Calculations on FeCo₂NiB₂ (space group Cm) with PBEsol yield a shortest distance from B to its first shell of neighbours of 2.085 Å and a longest distance from B to its first shell of neighbours of 2.135 Å.